NbTaAu<sub>2</sub>Ag<sub>4</sub>S<sub>8</sub> in #115, -3% biaxial strain in the (001) plane
functional: SevenNet-0+D3(BJ) (machine-learned potential)
cell volume per atom: 25.0 Å³/atom

Ba<sub>2</sub>SSe in #160
functional: HSE06 hybrid DFT
computed VBM–CBM gap: 3.02 eV

VAl<sub>3</sub>O<sub>4</sub>Cl<sub>4</sub> in #42
functional: HSE06+D3(BJ)
cell volume per atom: 14.8 Å³/atom

CuIn4AlTe8 in P-42m
functional: DFT (PBEsol)
frequency of the lowest Γ-point optical mode (negative values denote imaginary frequencies): 33.11 cm⁻¹
direction-averaged lattice contribution to the thermal conductivity at 300 K: 1.833 W m⁻¹ K⁻¹
κ<sub>L</sub> perpendicular to c at 300 K: 1.839 W m⁻¹ K⁻¹
average lattice thermal conductivity of the isotopically pure crystal at 300 K: 1.847 W m⁻¹ K⁻¹

RbSbTe<sub>2</sub> in #166
functional: DD-PBE0
computed direct gap E<sub>g</sub>,dir: 1.489 eV

AuRh<sub>2</sub>Zr in #123
functional: SCAN
remark: doubtful: it includes the strain energy of another functional's geometry
E<sub>form</sub>: -0.80 eV atom⁻¹

YAlO2S in P4mm
functional: LAK
cell volume per atom: 14.9 Å³/atom

Rb2K2BeAsP in R3m, -2% uniaxial strain along [11-20]
functional: HSE06 hybrid DFT
computed VBM–CBM gap: 1.49 eV